Computed values

HZO in Cmmm, As$_{\mathrm{Hf}}$ by DD-RSH-CAM → d$_{NN}$(As–O) at q = +1 1.87 angstrom, As displacement from the ideal lattice site, charge state +1 0.00 angstrom, d$_{NN}$(As–O) at q = -1 1.84 angstrom, As displacement from the ideal lattice site, charge state -1 0.39 angstrom
wurtzite BeO in P63mc, As on Be's site by DD-RSH-CAM → d$_{NN}$(As–O) at q = +3 1.66 angstrom, As displacement from the ideal lattice site, charge state +3 0.03 angstrom, d$_{NN}$(As–O) at q = +1 1.80 angstrom, As displacement from the ideal lattice site, charge state +1 0.09 angstrom, d$_{NN}$(As–O) at q = 0 1.93 angstrom, As displacement from the ideal lattice site, charge state 0 0.33 angstrom
PZT 50/50 in R3m, As$_{\mathrm{O}}$, occupying Wyckoff position 9b, surrounded by 1 zirconium, 1 titanium and 1 lead atoms at 2.19 Å on average by HSE06 → d$_{NN}$(As–O) at q = +5 1.76 angstrom, As displacement from the ideal lattice site, charge state +5 1.90 angstrom, d$_{NN}$(As–O) at q = +3 1.81 angstrom, As displacement from the ideal lattice site, charge state +3 0.95 angstrom, d$_{NN}$(As–Ti) at q = -1 2.37 angstrom, As displacement from the ideal lattice site, charge state -1 0.25 angstrom
zincite (zinc oxide), As$_{\mathrm{i}}$ by DD-RSH-CAM → d$_{NN}$(As–O) at q = +3 1.76 angstrom, d$_{NN}$(As–O) at q = +1 1.82 angstrom, d$_{NN}$(As–O) at q = 0 1.76 angstrom
α-quartz germanium dioxide, As$_{\mathrm{i}}$ by HSE06 → d$_{NN}$(As–O) at q = +5 1.67 angstrom, d$_{NN}$(As–O) at q = +3 1.73 angstrom, d$_{NN}$(As–O) at q = +1 1.78 angstrom, d$_{NN}$(As–O) at q = -1 1.79 angstrom
HfO2 in P42/nmc, As on O's site by DD-RSH-CAM → d$_{NN}$(As–O) at q = +7 1.75 angstrom, As displacement from the ideal lattice site, charge state +7 1.67 angstrom, d$_{NN}$(As–O) at q = +5 1.74 angstrom, As displacement from the ideal lattice site, charge state +5 1.60 angstrom, d$_{NN}$(As–O) at q = +1 1.89 angstrom, As displacement from the ideal lattice site, charge state +1 0.44 angstrom
tungsten trioxide in P2$_{1}$/c, As$_{\mathrm{O}}$, 4e Wyckoff site, 2 W neighbours, mean distance 1.91 Å by HSE06 (remark: this charge state isn't settled) → d$_{NN}$(As–O) at q = +5 1.83 angstrom, As displacement from the ideal lattice site, charge state +5 2.55 angstrom
α-niobium dioxide, As$_{\mathrm{i}}$ by r2SCAN (remark: this charge state isn't settled) → d$_{NN}$(As–O) at q = +1 1.88 angstrom, d$_{NN}$(As–Nb) at q = -1 2.44 angstrom, d$_{NN}$(As–Nb) at q = -2 2.46 angstrom
rhombohedral yttrium oxyfluoride in R-3m, As$_{\mathrm{i}}$ by HSE06 → d$_{NN}$(As–O) at q = +1 1.86 angstrom, d$_{NN}$(As–O) at q = -1 1.87 angstrom
indium gallium zinc oxide in R3m, As$_{\mathrm{In}}$ by HSE06 (remark: this charge state isn't settled) → d$_{NN}$(As–O) at q = +2 1.88 angstrom, As displacement from the ideal lattice site, charge state +2 0.01 angstrom, d$_{NN}$(As–O) at q = 0 2.11 angstrom, As displacement from the ideal lattice site, charge state 0 0.03 angstrom
alpha-gallium oxide in R-3c, As$_{\mathrm{O}}$ by DD-RSH-CAM → d$_{NN}$(As–O) at q = +7 1.70 angstrom, As displacement from the ideal lattice site, charge state +7 2.30 angstrom, d$_{NN}$(As–O) at q = +5 1.70 angstrom, As displacement from the ideal lattice site, charge state +5 1.22 angstrom, d$_{NN}$(As–O) at q = +4 1.75 angstrom, As displacement from the ideal lattice site, charge state +4 1.29 angstrom
normal spinel magnesium aluminate, As$_{\mathrm{Al}}$ by HSE06 → d$_{NN}$(As–O) at q = -4 2.12 angstrom, As displacement from the ideal lattice site, charge state -4 0.84 angstrom
zircon-type ZrSiO$_{4}$, As$_{\mathrm{Si}}$ by HSE06 → d$_{NN}$(As–O) at q = +1 1.66 angstrom, As displacement from the ideal lattice site, charge state +1 0.00 angstrom, d$_{NN}$(As–O) at q = -1 1.81 angstrom, As displacement from the ideal lattice site, charge state -1 0.40 angstrom
rutile (titanium dioxide), As$_{\mathrm{i}}$ by HSE06 (remark: this charge state isn't settled) → d$_{NN}$(As–O) at q = +5 1.75 angstrom, d$_{NN}$(As–O) at q = +3 1.77 angstrom, d$_{NN}$(As–O) at q = 0 1.80 angstrom
bixbyite indium oxide, As$_{\mathrm{i}}$ by HSE06 → d$_{NN}$(As–O) at q = +5 1.83 angstrom, d$_{NN}$(As–O) at q = +3 1.79 angstrom
HfSiO4 in I41/amd, As on O's site by DD-RSH-CAM → d$_{NN}$(As–O) at q = +5 1.68 angstrom, As displacement from the ideal lattice site, charge state +5 1.43 angstrom, d$_{NN}$(As–O) at q = +3 1.81 angstrom, As displacement from the ideal lattice site, charge state +3 1.18 angstrom, d$_{NN}$(As–O) at q = +1 1.90 angstrom, As displacement from the ideal lattice site, charge state +1 0.81 angstrom